Calculated properties

harmonic transition-state theory on optB88-vdW//rev-vdW-DF2 gives the adsorbate reaction SiF* + H* ⟶ HF* + Si* on the (110) surface of molybdenum (remark: the same calculation in rev-vdW-DF2 missed its lab check on barriers) a lg(kf/s⁻¹) at 200 °C, site-normalised, unit coverages of -13.5, a lg(kf/s⁻¹) at 300 °C, site-normalised, unit coverages of -8.7, a lg(kf/s⁻¹) at 400 °C, site-normalised, unit coverages of -5.4 and a base-10 logarithm of the per-site reverse rate constant in s⁻¹ at 300 °C and unit coverages of 7.2. RPBE//r²SCAN+rVV10 gives the reaction HF(g) → HF(surface, split or whole) on rearranged form of amorphous Al2O3 with OH, after adsorbing 7.2 HF per nm² (1.11 nm² cell) (remark: not checked against measurements; a rebuilt layer, which a real surface needn't reach; one patch of a glass that a learned potential made) a ΔEr averaged over coverage from 0 to this value of -0.88 eV and a coverage-averaged reaction energy, 5.4 nm⁻² → this coverage of -1.30 eV. optB88-vdW//rev-vdW-DF2 predicts that the CH2CHCHCHCH2CHCHCH ring adsorbed on Rh(111) (remark: the same calculation in rev-vdW-DF2 missed its lab check) has a ΔE_form (ref. CH4(g) and H2(g)) of 6.20 eV. ωB97M-V//ωB97X-D3(BJ) gives the gas-phase ion-pair formation e⁻ + BMe(OH)2 → B(OH)2⁺ + CH3⁻ + e⁻ (remark: not checked against measurements) a minimum energy thermochemically required for the reaction at 0 K of 11.14 eV.